First-principles data

With r2SCAN, we obtain for the NiCu4Al5(11-1) surface (C2/m) (no spin) a surface energy σ of 1.66 J/m2.

With r2SCAN, we obtain for the TiNbB2(001) surface (Amm2) a DFT-r2SCAN adsorption energy of atomic fluorine of -2.467 eV.

With r2SCAN, we obtain for Tc3Pd (P6_3/mmc) a mean atomic volume of 14.3 Å3/atom.

Calculations on B3 magnesium selenide with HISS yield a calculated electronic band gap at the HISS level of 4.15 eV and a calculated smallest vertical gap relative to the band gap E_g, both from HISS of 0.00 eV. Experimentally, MgSe (F-43m) has a band gap of 4.05 eV (zinc blende, 300 K).

Calculations on L12 YPd3 with r2SCAN yield a ρ of 9.87 g/cc, a cohesive energy of 4.99 eV/atom and a DOS at the Fermi level of 0.309 per eV per atom.

Calculations on CsAuTe2Se (C2/c) with HSE06 yield a calculated electronic band gap of 1.27 eV.

With r2SCAN, we obtain for SrRhSb (Pnma) a magnetic moment of 0.00 Bohr magnetons per atom.

With r2SCAN, we obtain for La5Al9 (R-3m) (remark: the magnetic order is undecided) a magnetic moment of 0.05 Bohr magnetons per atom.

Calculations on Ta2NbIr (Fm-3m) with r2SCAN yield a mean atomic volume of 16.7 Å3/atom.

Calculations on BiAs (R3m) with r2SCAN yield a mean atomic volume of 28.6 Å3/atom.

Calculations on YPt3Ge (P4mm) with r²SCAN+rVV10 yield a ρ of 13.50 g/cc, a signed distance to the hull of all other phases (positive above) of 11 meV per atom, a cohesive energy of 6.32 eV/atom and a DOS at the Fermi level of 0.42 per eV per atom.

With r²SCAN+rVV10, we obtain for CaIn2Se4 (Fddd) a ρ of 5.04 g/cc, a signed distance to the hull of all other phases (positive above) of 16 meV per atom and a cohesive energy of 3.74 eV/atom.

With HSE06, we obtain for BaVN2 (Cmce) a calculated direct gap E_g^dir of 1.33 eV.

With RPBE, we obtain for the (122) surface of Mo3Mn3B4 (Amm2) (remark: on the MoB side of (122), next to Mn and Mo, at a higher saddle than the lowest, with the bond at 1.27 Å) a RPBE transition-state energy for N2 dissociation of 0.69 eV.

Calculations on rock-salt lithium chloride with r2SCAN yield an enthalpy of formation of -2.07 eV/atom. Experimentally, it has a formation enthalpy of -2.04 eV/atom.

Calculations on Sc4As3S (R-3m) with r2SCAN yield a mean atomic volume of 19.8 Å3/atom.